Formula, Space group, Theory, Heat of formation [eV atom⁻¹]
Al3 Ga8 In3, "Immm, orthorhombic", r2SCAN, 0.08
trigonal DyH3, -, r2SCAN, -0.73
CaRh2Ge2, P4/nmm, r2SCAN, -0.79
Ca1 Ga2 I8, "C2/m, monoclinic", r2SCAN+rVV10, -0.89
Br2 Pu1, "P-3m1, trigonal", r2SCAN+rVV10, -1.78
Ba1 O8 P2 Y1, "C2/m, monoclinic", r2SCAN, -2.91
Co1 Ge1 Ir1 Mn1, "F-43m, cubic", r2SCAN, -0.35
As1 C2 Sn1 Ta4, "P-6m2, hexagonal", r2SCAN, -0.52
Cl8 In6 Mn1, "R-3, rhombohedral", r2SCAN+U+rVV10, -1.07
As4 Ge1 Sr3, "Pnma, orthorhombic", r2SCAN+rVV10, -0.99
Al1 Mg3 Sc4, "P4/mmm, tetragonal", r2SCAN, -0.15
Bi2 Pd9 Pt1, "P4/mmm, tetragonal", r2SCAN, -0.16
In9 Ni2 Sr1, "P6/mmm, hexagonal", r2SCAN, -0.23
As2 K2 Pt1 Se6, "P-3, trigonal", r2SCAN+rVV10, -0.62
Cr1 Ta1 V1, "Imma, orthorhombic", r2SCAN, -0.10
Pt2 Rh5 Ru1, "I4/mmm, tetragonal", r2SCAN, -0.02
Cu3 La1 P2, "C2/m, monoclinic", r2SCAN, -0.70
Hf2 Nb2 Zn1, "I4/mmm, tetragonal", r2SCAN, -0.11
Zr5Si, Cmmm, r2SCAN, -0.22
Ru7 Sc4 Si6, "Im-3m, cubic", r2SCAN, -0.78
O6 Pa2 Th1, "P-3m1, trigonal", r2SCAN, -3.94
Au3 Ga4 La2 Ni1, "P-4m2, tetragonal", r2SCAN, -0.69
InCrTe2, R3m, r2SCAN+rVV10, -0.36
Ge1 Pd8 Sb2, "C2/m, monoclinic", r2SCAN, -0.42